Computed values

Task: estimate the r²SCAN result for Ni3Rh3Ga2 [Pmmm].
Answer: relative change in magnetic moment per unit volumetric strain, (dM/M)/(dV/V) 2.20 and bulk modulus (K) 207 GPa

Task: estimate the r²SCAN result for MnRu2V5 [I4/mmm, no. 139].
Answer: relative change in magnetic moment per unit volumetric strain, (dM/M)/(dV/V) 15.7 and bulk modulus (K) 146 GPa

Task: estimate the r²SCAN result for V4Fe3Ru [P4/mmm].
Answer: relative change in magnetic moment per unit volumetric strain, (dM/M)/(dV/V) 3.89 and bulk modulus (K) 155 GPa

Task: estimate the r²SCAN result for Ca3MnTa3N8 [R-3m].
Answer: relative change in magnetic moment per unit volumetric strain, (dM/M)/(dV/V) 1.18 and bulk modulus (K) 184 GPa